Computed values

According to r2SCAN+rVV10, rhombohedral Ca₂PI [R3̄m] (at 300 K) has a third-order anharmonic force in classically sampled thermal configurations as a percent of the harmonic force of 18, a percent of heat-carrying phonon scattering due to four-phonon processes of 12 and a Wigner coherence term as a percentage of total κ_L of 2.